A neutral V vacancy (next to 13 V and 1 Zn) in V8Zn in I4/mmm (27-atom cell, Zn-rich) was studied in r²SCAN, where its formation energy E$_f$ equals 2.74 eV.
Within HSE, a substitutional arsenic impurity at the zinc site in hexagonal ZnTe (zinc telluride) in P6$_4$22, No. 181 (1 out of 12) is found to have a cell parameter a of 4.306 angstrom, a lattice parameter c of 9.875 angstrom, a mean dopant-site bond length (CN = 4) of 2.869 angstrom and a volume change per atom of 1.499 %.
A two-dimensional structure of monoclinic W$_4$MoS$_6$Te$_4$ in Cm, No. 8 (2L) was studied in r2SCAN+D3(BJ)-ATM, where its electron effective mass m* equals 0.61 mₑ.
Within r²SCAN, a neutral Ag vacancy (site 5 of 6) in Ag9In4 in P-43m (52-atom cell, Ag-rich) (remark: doubtful) is found to have a formation energy E$_f$ of 0.41 eV.